Computed values

r2SCAN meta-GGA gives a sheet of GeSb2Te4 (R3m) (2 layers) (remark: doubtful) a VBM depth below vacuum of 5.18 eV.